Calculated properties

Task: estimate the r²SCAN+U+rVV10 result for Na₂MoCl₆ [R3̄, rhombohedral].
Answer: exfoliation energy normalised by in-plane area 10.8 meV Å⁻², energy cost per atom of exfoliating a layer 47 meV/atom, depth of the monolayer valence band maximum below the vacuum level 7.65 eV and depth of the monolayer conduction band minimum below the vacuum level 6.36 eV

Task: estimate the r2SCAN result for the (101̄1) surface of LiNO₃ [R3̄c, rhombohedral] (top layer a half-occupied layer of LiO₂, then NO, from the bulk band edges).
Answer: E_vac − E_CBM 3.7 eV

Q: What does r2SCAN give for the (001) surface of ScCoSi [Pnma] (ending in Sc over Si)?
A: The average surface stress (f_xx + f_yy)/2 (positive in tension) is 0.9 N/m.

Task: estimate the r2SCAN result for a random alloy of Al0.75Mn0.25B2 [P6/mmm].
Answer: mean absolute spin magnetic moment within Mn atomic spheres 3.22 μ_B

Task: estimate the HSE06 result for an aluminum interstitial (Alᵢ) in Al₂S₃ [I4₁/amd, tetragonal].
Answer: transition level (+3/+1) above E_v 1.96 eV and transition level (+3/+1) below E_c 0.63 eV

Q: What does r²SCAN with HSE06 band edges give for a magnesium substitutional on aluminum (MgAl) in Al₂Sn(BO₃)₂F₂ [I4₁/amd, tetragonal] (remark: further charges may be stable)?
A: The unpaired electron number in the q = 0 state is 1 and the unpaired electron number in the q = -1 state is 0.00.

Q: What does r2SCAN give for a hole trapped by its own lattice distortion in Cu₃N [Pm3̄m, cubic] (remark: no self-trapped carrier was found)?
A: The trapping energy is 0.00 eV.

Task: estimate the r²SCAN with HSE06 band edges result for a nitrogen substitutional on oxygen (NO) in Cs₂SO₄ [Pnma, orthorhombic] (site 4c at 0.2 0.25 0.45).
Answer: donor level (+1/0) above E_v 1.30 eV, donor level (+1/0) below E_c 5.72 eV, acceptor level (0/-1) above E_v 3.25 eV and acceptor level (0/-1) below E_c 3.77 eV

Task: estimate the RPA+ on HSE06's orbitals result for titanium hopping between interstitial positions in ZrSiO₄ (zircon-type, q=+4) (remark: In r2SCAN a form with the displaced host atom further from the guest, or the host further rearranged, lies up to 0.6 eV below the lowest compact form; this method missed its lab check).
Answer: barrier height for migration in the [0 0 1] direction 0.67 eV

Q: What does r2SCAN give for the (100) surface of Ba₂Sn [Pnma, orthorhombic] (top layer Ba, then Ba and 2 Sn)?
A: The outward relaxation of surface Ba atoms relative to the slab center is -0.40 Å.

Q: What does HSE06 give for a lanthanum substitutional on barium (LaBa) in Ba₄SeS₃ [Cmmm, orthorhombic] (site 4g at 0.24 0 0) (remark: further charges may be stable)?
A: The donor level (+1/0) above E_v is 2.96 eV and the donor level (+1/0) below E_c is 0.04 eV.

Q: What does RPA+ on HSE06's orbitals give for vacancy-assisted diffusion of substitutional fluorine on oxygen sites in HfO₂ (monoclinic, q=+1) (remark: this method missed its lab check)?
A: The E_mig (within the (1 0 0) plane) is 3.09 eV.

Task: estimate the r²SCAN+rVV10 with HSE06 band edges result for a gallium substitutional on germanium (GaGe) in Ge₄Se₃S [P1̄, triclinic] (site 2i at 0.24 0.87 0.38, in the growth that favours it most).
Answer: energy of defect formation with the Fermi level at the gap centre 0.90 eV

Task: estimate the HSE06 result for the (110) surface of ZnBeSe₂ [Pna2₁, orthorhombic] (top layer Zn, then Se, from the bulk band edges).
Answer: E_vac − E_CBM 2.7 eV

Task: estimate the r2SCAN result for the (111) surface of Fe₅B₂ [Cmmm, orthorhombic] (top layer B, then Fe).
Answer: Fe magnetic moment (topmost sites, within atomic spheres) 2.43 μ_B

Task: estimate the r²SCAN with HSE06 band edges result for a magnesium substitutional on terbium (MgTb) in Tb₃WO₆(BO₃) [P6₃, hexagonal] (in the growth that favours it most) (remark: further charges may be stable).
Answer: formation energy (charge +1, Fermi level at VBM) 1.39 eV, formation energy (charge 0, Fermi level at VBM) 2.43 eV and formation energy (charge -1, Fermi level at VBM) 3.65 eV

Q: What does r2SCAN give for the (101̄1) surface of ThFe₅ [P6/mmm, hexagonal] (top layer a half-occupied layer of Fe, then Fe and ThFe₂)?
A: The surface formation energy is 2.0 J/m^2.

Q: What does r2SCAN give for the (100) surface of Sr₂Au₄Ge₃Si [P4̄m2, tetragonal] (top layer SrAu₂GeSi, then SrAu₂Ge₂)?
A: The E_vac − E_F is 4.0 eV.

Q: What does r2SCAN give for the (001) surface of Pt₃AgZn₂ [P4/mmm, tetragonal] (top layer Ag, then Pt)?
A: The E_vac − E_F is 4.4 eV.

Task: estimate the HSE06 result for an interstitial hydrogen atom (Hᵢ) in tetragonal SrTiO₃ [I4/mcm, tetragonal] (remark: sensitive to the host's soft mode; the perfect host can distort, which the reference lacks).
Answer: spin magnetic moment in the +1 charge state 0 μ_B

Q: What does r2SCAN give for the (001) surface of Na₂SnO₃ [C2/c, monoclinic] (top layer a half-occupied layer of Na, then 3 O)?
A: The outward relaxation of surface Na atoms relative to the slab center is -0.35 Å.

Task: estimate the r2SCAN result for the (100) surface of Ga₄AsP₃ [P4̄3m, cubic] (top layer a half-occupied layer of AsP, then 2 Ga).
Answer: outward relaxation of surface As atoms relative to the slab center 0.11 Å and outward relaxation of surface P atoms relative to the slab center -0.02 Å

Q: What does r2SCAN give for a neutral sulfur-site vacancy (VS) in Zn₈Se₇S [F4̄3m, cubic] (S-rich)?
A: The defect formation energy is 4.2 eV.

Q: What does HSE06 give for Nd on K's site in K2Zr(BO3)2 [R-3m] (remark: further charges may be stable; 4f levels left out)?
A: The double donor level (+2/+1) above E_v is 4.32 eV, the double donor level (+2/+1) below E_c is 0.97 eV, the donor level (+1/0) above E_v is 4.59 eV and the donor level (+1/0) below E_c is 0.71 eV.